Calculated properties

Sc8Ni8P8H (space group Pm), non-spin-polarized by DFT (r2SCAN) → mass per unit volume 5.35 g/cm3, energy of cohesion 5.16 eV atom⁻¹, DOS at EF 0.202 per eV per atom
Hf2AuAl3 (space group R-3m) by DFT (r2SCAN) → mass per unit volume 10.23 g/cm3, E_hull (compound itself excluded from the hull) -22 meV atom⁻¹, energy of cohesion 5.10 eV atom⁻¹, DOS at EF 0.44 per eV per atom